DFT results

formula  space group  method  calculated lowest direct bandgap [eV]
Cd1 O6 Pb2 Zn3  C2  evGW0@r2SCAN  2.534